DFT results

Formula & Symmetry & System & Method & Remark & Result \\
\hline
Sn solute at the Σ5 (310)[001] STGB in bcc Mo & - & 1.27 solute atoms per nm² & RPBE & the same calculation in r2SCAN missed its lab check & strongest-binding-site segregation energy, relative to the most stable site in bulk Mo (negative if bound) -0.67 eV \\
TaN (tantalum nitride) & #187 & randomly distributed substitutional Cl on N sites, 2.9 per 100 lattice sites, or 6% of the N sites & PBEsol & - & DOS at E$_F$ 0.14 states/(eV atom) \\
InGaZnO$_4$ in the amorphous phase & - & O atom (bonded to 2 In and 1 Ga; to 3 In and 1 Ga without the defect; 3.25 Å from the defect) at interstitial H (charge +1; as a hydroxyl; nearest metals In at 2.6 Å, In at 2.7 Å, Ga at 3.0 Å, Ga at 3.0 Å and Zn at 3.4 Å) & LAK on r2SCAN geometries & such values missed their lab check; a learned potential made the glass & ¹⁷O quadrupole coupling C_Q (eQV_zz/h) 4.33 MHz \\
OH/H-terminated Si(100)-(2×1) (one of each per dimer, all OH on the same side of the dimer row) & - & surface Si atom (bonded to O and 2 Si, and to O of the adsorbate; 1.5 Å below the adsorbate-free surface's top heavy atom) beside reacted N2O (split into N2 (with no bond to the surface) and O (on Si)), coverage 0.85 per nm² & HSE06 ΔSCF on r2SCAN+rVV10 geometries & other products may be lower & Si 2p3/2 binding energy (referenced to the vacuum level of the adsorbate-free surface, calibrated to one measured line) 105.36 eV; silicon 2p3/2 core-electron binding energy shift (ΔCEBE) from the same level in the substrate 1.67 eV \\
bare Ru(0001) versus amorphous SiO2 with 4.1 OH per nm² & - & initial uptake of tricarbonyl(trimethylenemethane)ruthenium after the inhibitor 1-hexyne (100 Pa; a layer with a one-molecule gap in each cell wherever it stays), precursor at 10 Pa & transition-state theory on rev-vdW-DF2//r2SCAN+rVV10 (no better than guessing on published processes) & this method missed its lab check on sticking probabilities; first steps on ideal surfaces, not a film's selectivity; one patch of a glass that a learned potential made; the limits are for a further step that takes 1 s or no time; the reference surface relaxed to a lower form; the slab has a lower form; this approach missed its lab check on selectivity; uptake on Ru(0001) is rough & lower bound on log10(r$_{uptake}$ on Ru(0001) / r$_{uptake}$ on SiO$_2$) at 250 °C -21.0; lower bound on log10(r$_{uptake}$ on Ru(0001) / r$_{uptake}$ on SiO$_2$) at 350 °C -17.5; upper end of the range of log10(rate on Ru(0001) / rate on SiO$_2$) for uptake at 250 °C -18.6; upper end of the range of log10(rate on Ru(0001) / rate on SiO$_2$) for uptake at 350 °C -13.5 \\
gas-phase dissociation SnH2(tBu) → SnH(tBu) + H & - & - & PBE0-D3(BJ)//ωB97X-D3(BJ) & not checked against measurements & bond cleavage energy at 0 K 2.05 eV \\
InAl$_7$N$_8$ & #8 & Sb at the Al position, an ordered alloy, on the 2a site with 4 N neighbours at a mean 1.91 Å & DD-RSH-CAM & - & most positive stable charge state 2 e \\
HfO$_2$($\bar{1}$11) (monoclinic, hydroxylated, 2.3 terminal OH nm⁻² + 2.3 bridging OH nm⁻²) & - & C atom (bonded to O and Ru; one of 3 alike) of intact adsorbed tricarbonyl(2,3-dimethylbutadiene)ruthenium, coverage 0.76 per nm² & r2SCAN ΔSCF on r2SCAN+rVV10 geometries & its lab check passed, but had no case like this; less sure, as electrons probably drifted into a level that the hole pulls down & C 1s binding energy (referenced to the vacuum level of the adsorbate-free surface, calibrated to one measured line) 292.99 eV \\
gas-phase dissociation pyridine⁺ → C5H4N⁺ (SMILES [c]1ccncc1) + H & - & - & ωB97M-V//ωB97X-D3(BJ) & not checked against measurements & 0 K dissociation energy 4.08 eV \\
amorphous Ga-Zn oxide (Ga:Zn = 5:1) & - & Ga atom (neighbours O at 1.84, 1.86, 1.87 and 1.89 Å; nearest metal Ga at 3.00 Å; 4.53 Å from the defect) at an O vacancy holding one H (charge 0; as H on metal; the missing O was bonded to 3 Ga; nearest metals Ga at 1.7 Å, Ga at 2.2 Å, Ga at 2.4 Å, Ga at 3.1 Å and Zn at 3.5 Å) & r2SCAN & a learned potential made the glass; this form is never the stable one in HSE06 & integrated s spin density within the atom's PAW sphere 0.005 electrons; p component of the local spin magnetization in the PAW sphere 0.004 electrons; d spin density integrated over the atom's PAW sphere 0.001 electrons \\
α-cristobalite SiO2(101) with 4.9 single silanols per nm² & - & O atom (in a molecule with no bond to the surface; bonded to C; accepting 2 H bonds from O) of intact adsorbed MeCHO, coverage 0.61 per nm² & HSE06 ΔSCF on r2SCAN+rVV10 geometries & its lab check passed, but had no case like this; at best metastable, as a reacted form is lower; less sure, as electrons probably drifted into a level that the hole pulls down & O 1s binding energy (referenced to the vacuum level of the adsorbate-free surface, calibrated to one measured line) 538.92 eV; oxygen 1s core-electron binding energy shift (ΔCEBE) from the same level in the substrate 0.97 eV \\
polar orthorhombic ZrO$_2$ (space group 29) with a cation-site Sn fraction of 6.25% & - & stress-free, one quasi-random Zr30Sn2O64 cell, uniform polarization reversal through the tetragonal structure & r2SCAN+rVV10 & not checked against measurements & energy barrier for polarization reversal 39.7 meV per formula unit; total energy change on polarization reversal with the dopant configuration frozen 0.9 meV per formula unit; spontaneous polarization P$_s$ (half the switched charge along c) 51.8 μC/cm2 \\
Si substituting for Al at the Σ5 (310)[001] symmetric tilt grain boundary in L12 Al3Sc & - & one solute atom per 1.06 nm² & r2SCAN & not checked against measurements & effect of solute on work of separation, per solute atom, Rice-Wang (positive = cohesion-enhancing, negative = embrittling), without solute rearrangement to other surface sites -0.25 eV; change in the Griffith work of interfacial separation due to the solute (solute left at the site where cleavage finds it) -0.04 J/m2; surface segregation energy from a substitutional site in bulk Al$_3$Sc, solute left at its as-cleaved site (negative if bound) -0.81 eV \\
splitting of Ru(CO)$_2$(PF$_3$)⁺ in vacuum into neutral Ru(CO)$_2$ and the PF$_3$ cation & - & - & ωB97M-V//ωB97X-D3(BJ) & not checked against measurements & 0 K dissociation energy 5.82 eV \\
O(2×2)/Ru(0001) surface with hcp-site O at 1/4 ML coverage & - & Cl atom (bonded to 3 Ru of the surface; one of 2 alike) of reacted Si(nPr)Cl3 (split into C3H7ClSi (on O and Ru) and 2 × Cl (on Ru)), coverage 0.99 per nm² & r2SCAN ΔSCF on r2SCAN+rVV10 geometries & not checked against measurements; other products may be lower & core-level Cl 2p3/2 binding-energy shift (relative to Cl bonded to Si in gaseous Si(nPr)Cl3, after adding the adsorbate-free surface's work function) -2.47 eV; initial-state part of the Cl 2p3/2 shift (relative to Cl bonded to Si in gaseous Si(nPr)Cl3, after adding the adsorbate-free surface's work function) 0.91 eV; final-state (screening) part of the Cl 2p3/2 shift (relative to Cl bonded to Si in gaseous Si(nPr)Cl3, after adding the adsorbate-free surface's work function) -3.38 eV \\
the second intermediate in the aqueous cleavage of the Si-Ge bond of SiH3-GeH3 (a cluster model of SiGe) by HF2⁻ & - & 3 further explicit waters, etchant at 1 mol/L, associative path; at this point: with the bond broken and a new group on the center & ωB97M-V/SMD//B3LYP-D4 & - & q$_{IAO}$(central Si) 1.08 e; IAO partial charge of the leaving germanium atom -0.39 e; Wiberg bond index (WBI) for the new Si-F bond 0.56 \\